Simulation summary

LDA on r²SCAN+rVV10 geometries predicts that a short-circuited Pt(001)/PbTiO3(001)/Pt(001) capacitor with a tetragonal P4mm film (17 cation planes thick, ending in PbO, fcc Pt strained to fit the film, abrupt single-domain model, with La in place of all the outermost cations at its top interface, polarized away from the top interface) (remark: not checked against measurements; a band edge is near the Fermi level in r2SCAN+rVV10, so carriers may spill into the film) has a shift of the top interface's electron barrier from the stoichiometric interface's of 0.41 eV.
harmonic transition-state theory on RPBE//rev-vdW-DF2 predicts that the elementary step SiH3SiH2* + * → SiH3* + SiH2* on Mo(110) (remark: the saddle is mainly another motion than the bond's breaking; further bonds break past the saddle) has a log10 of the forward rate constant in s⁻¹ (200 °C) of 7.5, a log10 of the forward rate constant in s⁻¹ (300 °C) of 8.3, a log10 of the forward rate constant in s⁻¹ (400 °C) of 8.9 and a log10 of the backward rate constant in s⁻¹ (300 °C, per site at unit coverages) of -4.3.
r²SCAN with HSE06 band edges predicts that interstitial Mg (Mg_i) in cubic yttria in Ia-3 (Δμi = 0 for all elements, relative to the elemental phases) (remark: a lower state may be missing; not checked against measurements) has a formation energy with Fermi level in mid gap of -0.12 eV and a most stable charge with Fermi level in mid gap of 2 e.
harmonic transition-state theory on optB88-vdW//rev-vdW-DF2 gives the reaction N(CH3)2* + HI* → HN(CH3)2* + I* on W(110) (remark: the same calculation in rev-vdW-DF2 missed its lab check on barriers) a log10 of the forward rate constant in s⁻¹ (200 °C, per site at unit coverages) of 8.7, a log10 of the forward rate constant in s⁻¹ (300 °C, per site at unit coverages) of 9.5, a log10 of the forward rate constant in s⁻¹ (400 °C, per site at unit coverages) of 10.1 and a log10 of the backward rate constant in s⁻¹ (300 °C, per site at unit coverages) of -3.4.
HSE06 gives near-interface V_O, SiO2 on Si-strained Si0.75Ge0.25(110) (interface 2, depth 0.6 Å into a-SiO2, 2 silicon neighbors) (remark: one site in one model) a net spin moment (charge state +2) of 0.00 μB and a shortest distance across the vacancy, Si-Si (charge state +2) of 4.73 Å.
rev-vdW-DF2 predicts that the dissociation of adsorbed CHNH2 into adsorbed CNH2 and H on the N/Ti-terminated TiN(100) surface has a C-H distance in the transition state (breaking bond) of 2.03 Å, a magnitude of the transition state's imaginary frequency (rigid slab) of 456 cm-1, a net Bader charge on the adsorbate in the transition state of -0.28 e and a zero-point correction to the forward barrier of -0.18 eV.
a collision-limit estimate on ωB97M-V//PBE0-D3(BJ) predicts that the gas-phase reaction Sb(NEtMe)3 → Sb(NEtMe)2 + NEtMe (remark: not checked against measurements) has a log10 of an upper bound on the high-pressure rate constant in s⁻¹ (200 °C) of -4.2, a log10 of an upper bound on the high-pressure rate constant in s⁻¹ (300 °C) of 0.2 and a log10 of an upper bound on the high-pressure rate constant in s⁻¹ (400 °C) of 3.3.
dielectric-dependent range-separated hybrid r²SCAN predicts that N on Se's site beside a vacancy of Se in the same plane in free-standing monolayer 2H-MoSe2 (remark: the defect holds the carrier little better than the perfect sheet does; such values missed their lab check) has a transition level above valence band (-1/-2) of 2.62 eV, a transition level below conduction band (-1/-2) of -0.18 eV and a transition level relative to the vacuum level (-1/-2) of -3.37 eV.
r2SCAN gives an In atom (bonded to 6 O; 3.02 Å from the defect) at interstitial H (charge -1; as H on metal; nearest metals Ga at 1.9 Å, In at 2.0 Å, Zn at 2.5 Å, In at 3.0 Å and In at 3.1 Å) in amorphous In-Ga-Zn oxide (In:Ga:Zn = 2:1:1) (remark: such values missed their lab check, which had only other elements; a learned potential made the glass; usually not the lowest form at this charge) a quadrupole coupling C_Q of ¹¹⁵In of -237 MHz and a field-gradient asymmetry η of 0.15.
PW6B95-D3(BJ)//ωB97X-D3(BJ) gives the gas-phase reaction MoOF4 + Si(OOH)(OSiH3)3 → Mo(OOSi(OSiH3)3)(OH)F4 (second reactant: a molecular model of a hydroperoxide; surface modeled: silica) (remark: not checked against measurements) a reaction enthalpy at 298 K of 8.8 kJ/mol.
HSE06 on r²SCAN geometries (VASP) gives interstitial Li at the coherent twin boundary on (111) in cubic gallium arsenide (GaAs) in F-43m (rotation-type twin boundary, +1 charge state, with respect to its preferred bulk site on the energetically favored side of the polar interface) (remark: not checked against measurements; uncertain by about 0.005 eV from the potential step across the fault) a site energy (0.0 Å from the fault's middle, beside 3 As and 3 Ga) of -0.007 eV.
rev-vdW-DF2//r²SCAN+rVV10 gives AlCl3 adsorbed on bare β-Ga2O3(010) (coverage 0.73 per nm², reacted: split into AlCl2 (on Ga and O) and Cl (on Ga), 1 Al-Cl bond opened) (remark: not checked against measurements; counts from the monomer, though the vapour can be largely dimers; the surface is metastable, as it has a lower form; other products may be lower) a reactive adsorption energy from the gas (negative if exothermic) of -4.20 eV.
rev-vdW-DF2 predicts that Mo(N(CH3)2) adsorbed on Si-terminated hexagonal MoSi2(10-11) has a shortest bond from adsorbate Mo to surface Si of 2.33 Å, a shortest bond from adsorbate Mo to surface Mo of 2.65 Å, a Mo-N bond length within the adsorbate of 1.95 Å and a C-N bond length within the adsorbate of 1.45 Å.
rev-vdW-DF2 predicts that CH3N(CH3)CHC(CH2)O/Cu(111) has a shortest bond from adsorbate C to surface Cu of 2.08 Å, a shortest bond from adsorbate O to surface Cu of 2.03 Å, a longest C-C bond length within the adsorbate of 1.47 Å, a C-O bond length within the adsorbate of 1.29 Å and a longest C-N bond length within the adsorbate of 1.45 Å.
HISS predicts that a Sb-vacancy complex (SbSi–VSi) in silicon (Si) (total magnetic moment 1 μB for q = 0 and 0 μB for q = -1, metastable configuration at q = 0) (remark: the spin is unsure; may be a broken-symmetry spin state; it has rearranged away from the named sites; this method missed its lab check) has a transition level above valence band (0/-1) of 1.22 eV and a transition level below conduction band (0/-1) of 0.19 eV.
PBEsol on r²SCAN geometries predicts that a neutral P vacancy in MoP in P-6m2 (remark: not checked against measurements) has a formation energy (against bulk P) of 3.21 eV.
LC-ωPBE-D3(BJ)/SMD//B3LYP-D4 predicts that Si-O scission by OH⁻(aq) in Si(OH)3-OSn(OH)3 (Sn silicate cluster) (plus 3 explicit H2O, etchant conc. 1 M, proceeding associatively) (remark: this method missed its lab check; includes the metal's uptake of water; the metal may hold too few waters; forms with a further bridge, which can be much lower, were left out) has a Gibbs energy of the reactant complex relative to the separated reactants (25 °C) of -75.8 kJ/mol, a Gibbs energy of the first transition state relative to the separated reactants (Si-O forms and 2 H transfers, 25 °C) of 16.2 kJ/mol, a Gibbs energy of the intermediate relative to the separated reactants (adduct, 25 °C) of -29.4 kJ/mol, a Gibbs energy of the second transition state relative to the separated reactants (Si-O breaks, 25 °C) of -22.6 kJ/mol and a Gibbs energy of the product complex relative to the separated reactants (25 °C) of -71.8 kJ/mol.
PBE0-D3(BJ) gives gaseous CoCp(CO)(OH2) (remark: a ground state's spin is unsure) a dipole moment of 3.75 D, a HOMO energy of -5.29 eV, a calculated HOMO-LUMO gap of 4.25 eV, a zero-point energy of 303.6 kJ/mol, a standard entropy at 298 K of 439 J/(mol K) and a harmonic wavenumber of the strongest infrared band of 2088 cm-1.
rev-vdW-DF2 gives the band of the rock of CH3 bonded to Si (the highest in wavenumber of 3 such; 2 modes per cell) at the reacting site after the step O-H* + O-SiMe2(NMe2)* → (O)2SiMe2* + HNMe2 (earlier: SiMe2(NMe2)2 binds at O-H and loses NMe2 as HNMe2) on a-SiO2 terminated by OH at an areal density of 4.1 nm⁻² (1.5 nm² surface cell) (remark: not checked against measurements; one small patch, and a learned potential made the glass; the product may have lower forms) an infrared intensity (per cell, field normal to the surface) of 24 km/mol.
HSE06 gives substitutional Na on the B site (Na_B) in freestanding monolayer h-BN (remark: such sites, shapes and spins missed their lab check) a distance from the Na atom to its nearest neighbour, N (charge +1) of 2.38 Å, a Bader charge of the Na atom (charge +1) of 0.91 e, a net spin moment (charge 0) of 2 μB, a distance from the Na atom to its nearest neighbour, N (charge 0) of 2.32 Å, a Bader charge of the Na atom (charge 0) of 0.89 e and a net spin moment (charge -1) of 1 μB.
DD-r²SCAN gives the vacancy-H pair (Vac_Si–H_i) in sinoite (disilicon dinitride oxide) (charge-state-specific ground-state geometry) (remark: not checked against measurements) a relaxation volume (charge -2, Fermi level at the valence band top) of 7.4 Å³ and a relaxation volume (charge -2, Fermi level at the conduction band bottom) of -12.8 Å³.
r2SCAN gives H trapped at a vacancy of Si in orthorhombic zirconium disilicide (ZrSi2) in Cmcm (energetically preferred site on the silicon sublattice, hydrogen adjacent to 2 Zr and 2 Si) (remark: rough, from a coarse k-mesh) a relaxation volume of -4.8 Å³.
r2SCAN predicts that interstitial O in a-InGaZnO4 at a reduced density of 4.75 g/cm³ (at a site where it rests at charge 0 as a peroxide ion, with O bonded to Ga at 1.91 Å, In at 2.21 Å, and O bonded to Zn at 2.06 Å, In at 2.22 Å, Fermi level at the conduction band minimum, against ½O2) (remark: a learned potential made the glass; not checked against measurements, and a related check on crystals missed; a single hole may be bound too weakly; one site in one model; a lower form of another sort isn't counted) has a formation energy (charge -1) of -0.34 eV.
r²SCAN+rVV10 with HSE06 band edges gives Si on Te's site in 2H-MoTe2 in P63/mmc (remark: a lower state may be missing) a zero phonon line (hole capture at charge -1) of 1.00 eV, a relaxation energy (hole capture at charge -1) of 0.36 eV, a mean phonon energy (hole capture at charge -1) of 21 meV, a lower bound on the Huang Rhys factor (hole capture at charge -1) of 17.0, a classical barrier to nonradiative capture (hole capture at charge -1) of 0.28 eV and an emission width at 300 K (hole capture at charge -1) of 0.33 eV.